Computed values

Compound & System & Functional & Remark & N-H bond length (charge state 0) [Å] & Harmonic N-H stretch wavenumber (charge state 0) [cm-1] & Anharmonic N-H stretch wavenumber (charge state 0) [cm-1] & Harmonic N-D stretch wavenumber (charge state 0) [cm-1] & Anharmonic N-D stretch wavenumber (charge state 0) [cm-1] \\
\hline
Ca on Ga's site with added H near the interface of Si3N4 on the polar faces of GaN & 3.0 Å inside GaN from interface 1, Si3N4/GaN on the (0001) Ga face & r2SCAN & one site in one model; its depth differs with its charge; this method missed its lab check & 1.024 & 3372 & 3212 & 2464 & 2378 \\